DFT results

Formula; Space group; Case; Theory; Remark; Result; measured
HgSTe3Zn3(11-20) surface; #156; 10.6 Å film; DFT-HSE06; -; ionization energy 5.52 eV; -
SnTe4Zr; #10; -; HSE06+D3(BJ); doubtful: it includes the strain energy of another functional's geometry; energy of formation -0.52 eV/atom; -
Mg5SrZn2; #71; v_Zn^{0}, 24-atom cell, from the pure elements; DFT-HSE06; doubtful: it includes the strain energy of another functional's geometry; defect formation energy 0.80 eV; -
Ba2CdF2Se2; #115; v_Ba^{0}, 28-atom cell; r2SCAN+D3(BJ); doubtful; "net spin moment of the cell 0.433 μB; largest spin moment on one atom 0.068 μB"; -
GeY(001) surface; #141; 16.0 Å film; r2SCAN+rVV10; -; work function 2.73 eV; -
La8NP3S3; #166; Cl_S, 1 in 6; DFT-HSE06; -; density of states within about 0.4 eV of the Fermi level 0.519 states/eV per atom; -
Al2BP3; Imm2; (100) surface, 9.0 Å film; DFT (LDA); -; ionization energy 5.69 eV; -
AgAl2Ni; #123; -; MACE-MPA-0 (machine-learned potential); -; bulk modulus 109 GPa; -
Sr2FeNbO6; P21/c; -; DFT-HSE06; not the ground state; "calculated widest gap near the Fermi level 2.771 eV; calculated gap between filled and empty levels 2.771 eV; largest spin moment on one atom 4.189 μB"; Sr2FeNbO6 (cubic double perovskite, Fm-3m): band gap 2.06 eV
Al6Ti7; #166; v_Al^{0}, 52-atom cell; DFT-r2SCAN; -; density of states within about 0.4 eV of the Fermi level 0.801 states/eV per atom; -
CoPtZn2(110) surface; #225; 4.2 Å film; DFT-PBEsol; -; surface energy 1.67 J/m2; -
Au2Se4SnSr(010) surface; #23; 15.8 Å film; DFT-r2SCAN; -; electron affinity 4.15 eV; -
MoO12RuSr4Ti2; #139; -; DFT-r2SCAN; doubtful; hole mass (harmonic mean over directions) 3.020 m_e; -
TiFe3Al2; P4/mmm; neutral C interstitial, 24-atom cell, from the pure elements; DFT-PBEsol; -; defect formation energy 1.34 eV; -
Cd2MgSTe2(010) surface; #8; 8.8 Å film; DFT-HSE06; -; calculated smallest direct gap 2.748 eV; -
HgS3Zn2; #43; -; DFT-PBEsol; -; lowest optical phonon at the zone centre (negative if imaginary) 33.39 cm⁻¹; -
β-germanium nitride; -; Rh_Ge, 1 in 18; MS0; -; "net spin moment of the cell 1 μB; largest spin moment on one atom 0.515 μB"; -
Pt2Ta; #139; -; DFT-HSE06; -; density of states within about 0.4 eV of the Fermi level 0.294 states/eV per atom; -
RuPtNi2Al4; P4/mmm; neutral Ni vacancy (site 1 of 2), 32-atom cell, from the pure elements; BEEF-vdW; doubtful: it includes the strain energy of another functional's geometry; defect formation energy 0.82 eV; -
CuHfTi(101) surface; #123; 11.7 Å film; HISS; -; density of states within about 0.2 eV of the Fermi level 0.476 states/eV per atom; -
In4ScY3; #123; -; rMS-RPBEl; -; density of states within about 0.4 eV of the Fermi level 0.641 states/eV per atom; -
CuF6NiSr; #5; F_i^{0}, 27-atom cell; DFT-r2SCAN; doubtful: the result may have an error that comes from the set-up or the analysis; largest shift of a host atom 1.751 Å; -
AgCu9(110) surface; #47; 6.3 Å film; DFT-HSE06; doubtful; density of states within about 0.2 eV of the Fermi level 0.218 states/eV per atom; -
barium hexafluoronickelate(IV); #166; (11-20)-oriented surface, 11.0 Å film; SG4; -; calculated smallest direct gap 1.246 eV; -